Calculated properties

crystal; symmetry; case; functional; remark; result
pyrite-type PtSb2; Pa-3; (001) surface, 12.9 Å film; DFT-PBEsol; -; "nearest-neighbor distance averaged over all atoms 2.626 angstrom; vertical distance between the film's topmost and bottommost nuclei 11.07 angstrom; minimum distance between any two atoms 2.608 angstrom"
(10-10) TaCrC2 surface; R-3m, #166; 5.3 Å thick; DFT-PBEsol; -; "nearest-neighbor distance averaged over all atoms 1.925 angstrom; vertical distance between the film's topmost and bottommost nuclei 4.312 angstrom; minimum distance between any two atoms 1.821 angstrom"
(10-10) lutetium fluoride surface; P-3m1, #164; 6.7 Å thick; DFT-PBE; -; "nearest-neighbor distance averaged over all atoms 2.154 angstrom; vertical distance between the film's topmost and bottommost nuclei 5.361 angstrom; minimum distance between any two atoms 2.140 angstrom"
(110) NbZrHfN3 surface; I4mm, #107; 4.5 Å thick; DFT-PBEsol; -; "nearest-neighbor distance averaged over all atoms 2.186 angstrom; vertical distance between the film's topmost and bottommost nuclei 2.482 angstrom; minimum distance between any two atoms 2.144 angstrom"
α-silver(II) fluoride; -; freestanding sheet, 2-layer slab; PBE+D3(BJ); -; "nearest-neighbor distance averaged over all atoms 2.089 angstrom; thickness excluding van der Waals radii 4.468 angstrom; mean interlayer distance 3.013 angstrom"
AlGaN2; -; slab model of the (110) surface, thickness ≈ 10 Å, indexed as {100} in the underlying cubic cell, In substituted for the outermost Al; DFT-PBEsol; -; "nearest-neighbor distance averaged over all atoms 2.042 angstrom; thickness excluding van der Waals radii 9.348 angstrom; minimum distance d_min from a substitution site to any atom in the rest of the slab 2.077 angstrom"
PtSTe; P6_3mc, #186; freestanding sheet, 1L nanosheet; PBE+D3(BJ); -; "nearest-neighbor distance averaged over all atoms 2.530 angstrom; thickness excluding van der Waals radii 3.149 angstrom; lattice constant a 3.535 angstrom"
(110) chalcopyrite copper gallium diselenide surface; -; 7.9 Å thick; DFT-PBEsol; -; "nearest-neighbor distance averaged over all atoms 2.354 angstrom; vertical distance between the film's topmost and bottommost nuclei 6.645 angstrom; minimum distance between any two atoms 2.305 angstrom"
boron nitride; Fmm2, #42; freestanding sheet, 3-layer slab; rev-vdW-DF2; -; "nearest-neighbor distance averaged over all atoms 1.449 angstrom; thickness excluding van der Waals radii 6.619 angstrom; mean interlayer distance 3.309 angstrom"
(010) ZnHg2Te3 surface; Imm2, #44; 20.6 Å thick; DFT-r2SCAN; -; "nearest-neighbor distance averaged over all atoms 2.707 angstrom; vertical distance between the film's topmost and bottommost nuclei 18.34 angstrom; minimum distance between any two atoms 2.624 angstrom"
(100) AlGa4As5 surface; Imm2, #44; 8.1 Å thick; DFT-PBEsol; -; "nearest-neighbor distance averaged over all atoms 2.446 angstrom; vertical distance between the film's topmost and bottommost nuclei 6.570 angstrom; minimum distance between any two atoms 2.430 angstrom"
(001) SnSrP surface; P4/nmm, #129; 8.9 Å thick; DFT-r2SCAN; -; "nearest-neighbor distance averaged over all atoms 2.634 angstrom; vertical distance between the film's topmost and bottommost nuclei 7.869 angstrom; minimum distance between any two atoms 2.429 angstrom"
(001) B27-titanium monoboride surface; -; 6.7 Å thick; DFT (LDA); -; "nearest-neighbor distance averaged over all atoms 1.984 angstrom; vertical distance between the film's topmost and bottommost nuclei 5.601 angstrom; minimum distance between any two atoms 1.705 angstrom"
TiIrO4; Cmmm; (010) surface, 6.5 Å film; DFT-PBE; -; "nearest-neighbor distance averaged over all atoms 1.922 angstrom; vertical distance between the film's topmost and bottommost nuclei 5.987 angstrom; minimum distance between any two atoms 1.819 angstrom"
ZnSeO4; P2/c; (001) surface, 7.2 Å film; DFT-PBE; doubtful: the cells may differ in a second way, such as a distortion that only some of them made, so their differences needn't come from the stated change; "nearest-neighbor distance averaged over all atoms 1.715 angstrom; vertical distance between the film's topmost and bottommost nuclei 8.410 angstrom; minimum distance between any two atoms 1.620 angstrom"
(001) perovskite barium zirconium sulfide surface; -; 3.5 Å thick; DFT-PBE; -; "nearest-neighbor distance averaged over all atoms 2.580 angstrom; vertical distance between the film's topmost and bottommost nuclei 2.188 angstrom; minimum distance between any two atoms 2.421 angstrom"
(11-20) RhRu surface; R-3m, #166; 8.0 Å thick; DFT-PBEsol; -; "nearest-neighbor distance averaged over all atoms 2.544 angstrom; vertical distance between the film's topmost and bottommost nuclei 6.501 angstrom; minimum distance between any two atoms 2.508 angstrom"
Al2TeSe; R3m, #160; freestanding sheet, 3-layer slab; PBE+D3(BJ); -; "nearest-neighbor distance averaged over all atoms 2.548 angstrom; thickness excluding van der Waals radii 21.58 angstrom; mean interlayer distance 8.282 angstrom"
Si2CGe; P3m1; (11-20) surface, 10.4 Å film; DFT-PBE; -; "nearest-neighbor distance averaged over all atoms 2.027 angstrom; vertical distance between the film's topmost and bottommost nuclei 10.38 angstrom; minimum distance between any two atoms 1.833 angstrom"
(100) WTaN2 surface; Pmn2_1, #31; 4.6 Å thick; DFT-PBEsol; -; "nearest-neighbor distance averaged over all atoms 1.955 angstrom; vertical distance between the film's topmost and bottommost nuclei 3.567 angstrom; minimum distance between any two atoms 1.902 angstrom"
(001) Bi2GaIn surface; P-4m2, #115; 14.3 Å thick; DFT-PBEsol; -; "nearest-neighbor distance averaged over all atoms 2.993 angstrom; vertical distance between the film's topmost and bottommost nuclei 13.14 angstrom; minimum distance between any two atoms 2.953 angstrom"
InGaTe2; -; sheet; DFT-r2SCAN; -; "nearest-neighbor distance averaged over all atoms 2.647 angstrom; thickness excluding van der Waals radii 5.288 angstrom; lattice constant a 4.201 angstrom; unit-cell parameter b 7.298 angstrom; mean nearest-neighbour (NN) distance of indium for a coordination number of 4 2.792 angstrom; mean nearest-neighbour (NN) distance of gallium for a coordination number of 4 2.665 angstrom"
InScN2; -; slab model of the (110) surface, thickness ≈ 9 Å, indexed as {100} in the underlying cubic cell, Ga substituted for the outermost Sc; DFT-PBEsol; -; "nearest-neighbor distance averaged over all atoms 2.187 angstrom; thickness excluding van der Waals radii 6.967 angstrom; minimum distance d_min from a substitution site to any atom in the rest of the slab 2.024 angstrom"
MoSnS2Se2; Pm, #6; freestanding sheet, 1L nanosheet; PBE+D3(BJ); -; "nearest-neighbor distance averaged over all atoms 2.493 angstrom; thickness excluding van der Waals radii 3.301 angstrom; lattice constant a 3.382 angstrom; unit-cell parameter b 6.355 angstrom"